DFT results

According to r2SCAN, La₆Ir₃In (P2₁/m, monoclinic) has a number of electrons in occupied 5d states per La atom of 2.1, an E_F-referenced center of mass of the occupied La 5d partial DOS of -2.20 eV, a number of electrons in occupied 4f states per La atom of 0.2, an E_F-referenced center of mass of the occupied La 4f partial DOS of -2.18 eV, a number of electrons in occupied 5d states per Ir atom of 8.0 and an E_F-referenced center of mass of the occupied Ir 5d partial DOS of -2.71 eV.
At the r2SCAN+rVV10 level, Cs₂RbRhCl₆ (Fm-3m, cubic) shows a number of electrons in occupied 5p states per Cs atom of 6.0, an occupied Cs 5p band center relative to the valence band maximum of -6.99 eV, a number of electrons in occupied 4p states per Rb atom of 6.0, an occupied Rb 4p band center relative to the valence band maximum of -9.61 eV, a number of electrons in occupied 4d states per Rh atom of 7.6 and an occupied Rh 4d band center relative to the valence band maximum of -1.90 eV.
According to r2SCAN, Pd₁₄CuTe (Amm2, orthorhombic) has a number of electrons in occupied 4d states per Pd atom of 9.3, an E_F-referenced center of mass of the occupied Pd 4d partial DOS of -2.51 eV, a number of electrons in occupied 3d states per Cu atom of 9.8, an E_F-referenced center of mass of the occupied Cu 3d partial DOS of -2.18 eV, a number of electrons in occupied 5s states per Te atom of 1.7 and an E_F-referenced center of mass of the occupied Te 5s partial DOS of -12.77 eV.
According to r2SCAN, RhCu3Al6 (Pnnm) has a number of electrons in occupied 4d states per Rh atom of 8.6, an E_F-referenced center of mass of the occupied Rh 4d partial DOS of -3.62 eV, a number of electrons in occupied 3d states per Cu atom of 9.7, an E_F-referenced center of mass of the occupied Cu 3d partial DOS of -4.06 eV, a number of electrons in occupied 3p states per Al atom of 2.3 and an E_F-referenced center of mass of the occupied Al 3p partial DOS of -4.12 eV.
According to r2SCAN, Y₂NiIn₃ (Pmm2, orthorhombic) has a number of electrons in occupied 5p states per In atom of 2.3 and an E_F-referenced center of mass of the occupied In 5p partial DOS of -2.65 eV.
According to r2SCAN+rVV10, C7H4AsF7N4S3 (P-1) has a number of electrons in occupied 2p states per F atom of 5.5 and an occupied F 2p band center relative to the valence band maximum of -4.57 eV.
At the r2SCAN level, NiPtSb₄ (P2/m, monoclinic) shows a number of electrons in occupied 5p states per Sb atom of 3.3 and an E_F-referenced center of mass of the occupied Sb 5p partial DOS of -3.52 eV.
At the r2SCAN level, LaAu₇Zn₅ (Imm2, orthorhombic) shows a number of electrons in occupied 5d states per La atom of 2.5, an E_F-referenced center of mass of the occupied La 5d partial DOS of -3.24 eV, a number of electrons in occupied 4f states per La atom of 0.2, an E_F-referenced center of mass of the occupied La 4f partial DOS of -2.61 eV, a number of electrons in occupied 5d states per Au atom of 9.7 and an E_F-referenced center of mass of the occupied Au 5d partial DOS of -4.80 eV.
At the r2SCAN+rVV10 level, Sr₃Pt₂Sb₄ (C2/m, monoclinic) shows a number of electrons in occupied 5d states per Pt atom of 9.2, an E_F-referenced center of mass of the occupied Pt 5d partial DOS of -3.47 eV, a number of electrons in occupied 5s states per Sb atom of 1.7, an E_F-referenced center of mass of the occupied Sb 5s partial DOS of -9.69 eV, a number of electrons in occupied 5p states per Sb atom of 3.9 and an E_F-referenced center of mass of the occupied Sb 5p partial DOS of -3.10 eV.
At the r2SCAN+U level, BaCrP₂O₇ (P-1, triclinic) shows a number of electrons in occupied 2p states per O atom of 5.0 and an occupied O 2p band center relative to the valence band maximum of -4.98 eV.
At the r2SCAN level, Cr3N2 (R-3c) shows a number of electrons in occupied 3d states per Cr atom of 4.7, an E_F-referenced center of mass of the occupied Cr 3d partial DOS of -2.66 eV, a number of electrons in occupied 2p states per N atom of 4.2 and an E_F-referenced center of mass of the occupied N 2p partial DOS of -6.07 eV.
According to r2SCAN, 6H-perovskite Ba₃ZnOs₂O₉ has a number of electrons in occupied 5p states per Ba atom of 5.9, an occupied Ba 5p band center relative to the valence band maximum of -11.78 eV, a number of electrons in occupied 3d states per Zn atom of 9.9, an occupied Zn 3d band center relative to the valence band maximum of -5.71 eV, a number of electrons in occupied 5d states per Os atom of 5.3 and an occupied Os 5d band center relative to the valence band maximum of -4.60 eV.
According to r2SCAN, Ba2Pt3CuSn4 (P-4m2) has a number of electrons in occupied 5s states per Sn atom of 1.6, an E_F-referenced center of mass of the occupied Sn 5s partial DOS of -7.48 eV, a number of electrons in occupied 5p states per Sn atom of 3.0 and an E_F-referenced center of mass of the occupied Sn 5p partial DOS of -2.92 eV.
At the r2SCAN level, La₂Rh₄GaSn₃ (P-4m2, tetragonal) shows a number of electrons in occupied 5d states per La atom of 2.0, an E_F-referenced center of mass of the occupied La 5d partial DOS of -2.40 eV, a number of electrons in occupied 4f states per La atom of 0.2, an E_F-referenced center of mass of the occupied La 4f partial DOS of -1.68 eV, a number of electrons in occupied 4d states per Rh atom of 8.5 and an E_F-referenced center of mass of the occupied Rh 4d partial DOS of -2.45 eV.
According to r2SCAN, YMg₄Ag₂ (P4₂/mnm, tetragonal) has a number of electrons in occupied 4d states per Y atom of 2.3, an E_F-referenced center of mass of the occupied Y 4d partial DOS of -1.56 eV, a number of electrons in occupied 4d states per Ag atom of 9.9 and an E_F-referenced center of mass of the occupied Ag 4d partial DOS of -5.41 eV.
At the r2SCAN level, KAc₂AlO₅ (I4/mcm, tetragonal) shows a number of electrons in occupied 3p states per K atom of 5.9, an occupied K 3p band center relative to the valence band maximum of -12.11 eV, a number of electrons in occupied 3p states per Al atom of 0.7, an occupied Al 3p band center relative to the valence band maximum of -2.87 eV, a number of electrons in occupied 6d states per Ac atom of 1.1 and an occupied Ac 6d band center relative to the valence band maximum of -2.14 eV.
According to r2SCAN, Y₃Pt₁₂Sn (P4/mmm, tetragonal) has a number of electrons in occupied 5p states per Sn atom of 2.4 and an E_F-referenced center of mass of the occupied Sn 5p partial DOS of -5.28 eV.
According to r2SCAN, Sr2CoIn3 (P63/mmc) has a number of electrons in occupied 3d states per Co atom of 7.7, an E_F-referenced center of mass of the occupied Co 3d partial DOS of -2.42 eV, a number of electrons in occupied 5s states per In atom of 1.3, an E_F-referenced center of mass of the occupied In 5s partial DOS of -5.43 eV, a number of electrons in occupied 5p states per In atom of 2.7 and an E_F-referenced center of mass of the occupied In 5p partial DOS of -2.24 eV.
According to r2SCAN+rVV10, C₁₈H₁₅NO₂ (P-1, triclinic) has a number of electrons in occupied 2p states per N atom of 3.3 and an occupied N 2p band center relative to the valence band maximum of -5.30 eV.
At the r2SCAN level, americium (Fm-3m, cubic) shows a number of electrons in occupied 6d states per Am atom of 1.7, an E_F-referenced center of mass of the occupied Am 6d partial DOS of -1.28 eV, a number of electrons in occupied 5f states per Am atom of 6.7 and an E_F-referenced center of mass of the occupied Am 5f partial DOS of -0.79 eV.
According to r2SCAN, Na₂U₂SiO₈F₂ (I4₁/amd, tetragonal) has a number of electrons in occupied 2p states per O atom of 4.7, an occupied O 2p band center relative to the valence band maximum of -2.28 eV, a number of electrons in occupied 2p states per F atom of 5.6 and an occupied F 2p band center relative to the valence band maximum of -2.81 eV.
At the r2SCAN level, Ba2TiTaS6 (R-3m) shows a number of electrons in occupied 5p states per Ba atom of 6.0, an occupied Ba 5p band center relative to the valence band maximum of -13.32 eV, a number of electrons in occupied 3d states per Ti atom of 2.7, an occupied Ti 3d band center relative to the valence band maximum of -3.25 eV, a number of electrons in occupied 5d states per Ta atom of 3.7 and a number of electrons in occupied 3p states per S atom of 4.9.
According to r2SCAN+U, Na₂CrCl₄ (P2₁/c, monoclinic) has a number of electrons in occupied 3d states per Cr atom of 4.6, an occupied Cr 3d band center relative to the valence band maximum of -1.75 eV, a number of electrons in occupied 3p states per Cl atom of 5.6 and an occupied Cl 3p band center relative to the valence band maximum of -3.55 eV.
According to r2SCAN+U, BaGeMoO₅ (C2/c, monoclinic) has a number of electrons in occupied 5p states per Ba atom of 5.9, an occupied Ba 5p band center relative to the valence band maximum of -11.85 eV, a number of electrons in occupied 4s states per Ge atom of 0.5, an occupied Ge 4s band center relative to the valence band maximum of -8.73 eV, a number of electrons in occupied 4p states per Ge atom of 1.0 and an occupied Ge 4p band center relative to the valence band maximum of -5.70 eV.